First-principles data

SrMgSn₂Se₄ in Cmmm ((100) in-plane biaxial strain of +3%) was studied in r2SCAN-L, where its reflectance at 589 nm equals 49.06 %, its refractive index at 193 nm equals 1.544 and its optical extinction coefficient at a wavelength of 193 nm equals 1.737.
Within r2SCAN+rVV10, BaCaHf₂O₆ in Fm-3m is found to have a calculated minimum direct band gap of 4.241 eV.
Within r2SCAN+rVV10, Ge₂H₁₂B₂N₂ in P2₁/c is found to have an electron effective mass m* of 0.71 m0.
Within BEEF-vdW, WAlO₄ in Cmmm is found to have an average DOS within approximately ±0.2 eV of the Fermi level of 0.202 states/eV per atom.
C₈H₃₂B₆CrO₂ in P2₁/c (pressure: 1.5 GPa) was studied in optB88-vdW (remark: not the ground state; doubtful: the cells may be in different spin or electronic states, so their differences needn't come from the stated change), where its max. atomic spin moment ms equals 3.353 μB.
Mg₂Hg₄Se₅S in P1 was studied in vdW-DF (remark: doubtful: it includes the strain energy of another functional's geometry), where its formation energy equals -0.63 eV per atom.
MnPdPtO6 in P312 was studied in PBEsol+DMFT, where its maximum PM-phase persistent d-shell moment equals 2.977 μB and its maximum equal-time d-shell moment equals 3.165 μB.
Within MACE-MPA-0 (machine-learned potential), Nb₈CuNi₃ in C2/m is found to have an incompressibility of 181 GPa.